Compound & Symmetry & System & Method & N(E) within ~0.4 eV of EF [states/eV per atom] \\
\hline
Nb3In & Pm-3n & Au substituting for In, 25% Au & rev-vdW-DF2 & 1.238 \\